First-principles data

subsurface interstitial P under the Pd(100) surface, 1.6 P atoms/nm², most stable site up to 2.15 Å deep / RPBE on rescaled rev-vdW-DF2 geometries (remark: the same calculation in rev-vdW-DF2 missed its lab check on pure metals; a host atom moved far off its site; metastable, as a structure with a displaced host atom lies lower) / ΔE_abs for PH₃(g) → P(abs) + 3/2 H₂(g) (negative if exothermic): -1.61 eV / energy relative to the P adatom: 0.86 eV
B at a subsurface interstitial site of the Si-terminated C49-TiSi₂(021) surface, axes a < c < b, 1.2 B atoms/nm², most stable site up to 2.37 Å deep / BEEF-vdW on rescaled rev-vdW-DF2 geometries (remark: the same calculation in rev-vdW-DF2 missed its lab check on pure metals; the real surface would probably be partly covered by its own adatoms; metastable, as a structure with a displaced host atom lies lower) / ΔE_abs for BH₃(g) → B(abs) + 3/2 H₂(g) (negative if exothermic): 0.64 eV / energy relative to the B adatom: 1.25 eV
interstitial B in the subsurface of Si-terminated NbSi₂(101̄2), 1.0 B atoms/nm², lowest-energy site within 2.15 Å below the surface / rev-vdW-DF2 (remark: this method missed its lab check on pure metals) / ΔE_abs for BH₃(g) → B(abs) + 3/2 H₂(g) (negative if exothermic): -0.97 eV / energy relative to the B adatom: 0.21 eV
subsurface interstitial N under the Si-terminated PtSi(011) surface, axes b < a < c, 1.3 N atoms/nm², most stable site up to 2.37 Å deep / BEEF-vdW on rescaled rev-vdW-DF2 geometries (remark: the same calculation in rev-vdW-DF2 missed its lab check on pure metals; a whole plane shifted sideways, so it may depend on the slab's size) / ΔE_abs for NH₃(g) → N(abs) + 3/2 H₂(g) (negative if exothermic): 2.00 eV